MACE-MPA-0 (machine-learned potential) predicts that W2GeSi3 (Imma) has a volume of 14 Å³/atom.
Stillinger-Weber (force field) predicts that Cd3Hg3Se2STe3 (Cm) has a volume of 30 Å³/atom.